BaCaAsH (space group P63mc); r2SCAN+rVV10; electron density of states mass: 2.5 m_e; effective density of conduction states at 300 K: 9.9e+19 per cm³; distance to the next conduction band: 0.47 eV; hole mass: 2.1 m_e; hole density of states mass: 6.6 m_e; effective density of valence states at 300 K: 4.3e+20 per cm³
FeS₂O₈ (space group R3); HSE06; sizes of the largest moments within atomic spheres (Fe): 4.13 μB; sizes of the largest moments within atomic spheres (O): 0.26 μB